{"compound": "TiPd2", "space_group": "I4/mmm, #139", "system": "vanadium at the Pd position, 1/18 substitution", "method": "MACE-MPA-0 (machine-learned potential)", "substitution energy [eV]": 1.37}
{"compound": "Pt7Ag5", "space_group": "Pmm2, #25", "system": "Zn_Pt defect (site 1 of 5), 1/21 substitution", "method": "DFT-r2SCAN", "substitution energy [eV]": -0.83}
{"compound": "Al7P2As5", "space_group": "I-4m2", "system": "Be substituting for Al (site 2 of 4), 1 in 14", "method": "optB88-vdW", "remark": "doubtful: it includes the strain energy of another functional's geometry", "substitution energy [eV]": 1.45}
{"compound": "La6Pd13Zn4", "space_group": "Im-3m, #229", "system": "Co_Pd defect (6-fold site), 1/26 substitution", "method": "DFT-PBEsol", "substitution energy [eV]": 1.34}